FrSc(SeO4)2 (P-3) by DFT (r2SCAN) -> r2SCAN Eg w/o SOC 4.83 eV
CdMg2Br6 (P-31m, #162) by DFT (r2SCAN) -> r2SCAN Eg w/o SOC 4.09 eV
KAs4O6Br (P6/mmm, #191) by DFT (r2SCAN) -> r2SCAN Eg w/o SOC 3.69 eV
ZrCuLiS3 (P21/m, #11) by DFT (r2SCAN) -> r2SCAN Eg w/o SOC 0.60 eV
Cd3TeO6 (R-3, #148) by DFT (r2SCAN) -> r2SCAN Eg w/o SOC 1.39 eV
SnTlLiTe2 (C2/m, #12) by DFT (r2SCAN) -> r2SCAN Eg w/o SOC 0.66 eV
AlBiBr6 (P-1, #2) by DFT (r2SCAN) -> r2SCAN Eg w/o SOC 3.06 eV
Te2O3F2 (P-1, #2) by DFT (r2SCAN) -> r2SCAN Eg w/o SOC 3.84 eV